| Formula | System | Theory | Ideal shear strength of the (001) planes along a [GPa] | Shear strain at the peak stress [%] |
|---|---|---|---|---|
| AlTi2N MAX phase | plane: (0 0 1), along: 1 0 0 | r2SCAN meta-GGA | 14.5 | 15 |